Within r²SCAN+U, Ra3MnTa2O9 in P-3m1 is found to have an E_hull of 0.0 meV per atom, a crystal density of 9.39 g/cm³ and a spin-orbit-corrected formation energy per atom of -3.166 eV per atom.